Computed values

crystal; symmetry; case; functional; remark; result; observed
GaBN₂; R3m; under an applied pressure of 20 GPa; PBEsol; -; hole effective mass (harmonic mean over directions) 0.628 mₑ; -
Li2TaNbO6; R-3; -1% uniaxial strain along [11-20]; PBEsol; doubtful; hole effective mass (harmonic mean over directions) 1.669 mₑ; -
WSeTe; P-6m2; +1.5% biaxial strain in the (0001) plane; r2SCAN+D3(BJ); -; "hole effective mass (harmonic mean over directions) 0.595 mₑ; strain energy 6.379 meV/atom; half-trace of the in-plane stress tensor (compression negative) 2.869 GPa"; -
MoWTe4; C2/m; -; rVV10; doubtful; hole effective mass (harmonic mean over directions) 1.446 mₑ; -
ZrSnS2Se2; P3m1; +2% uniaxial strain along [1-100]; PBE+D3(BJ); -; "hole effective mass (harmonic mean over directions) 0.536 mₑ; strain energy 3.117 meV/atom; stress along the uniaxial loading direction (positive for tension) 2.138 GPa"; -
Al3P2As; Imm2; -; r2SCAN; -; hole effective mass (harmonic mean over directions) 0.334 mₑ; -
ZrSn2SSe5; P3m1; -; PBE+D3(BJ); -; hole effective mass (harmonic mean over directions) 0.545 mₑ; -
zinc-blende GaN; F-43m; -; PBE+SOC; -; hole effective mass (harmonic mean over directions) 0.365 mₑ; GaN (zincblende, wurtzite): hole mass 0.6 m_e (300 K)